Calculated properties

Mn2Au9Ag [P4/mmm], neutral Mn vacancy, 24-atom cell, from the pure elements by SOGGA (remark: not the ground state; doubtful: it includes the strain energy of another functional's geometry) → defect formation energy 0.74 eV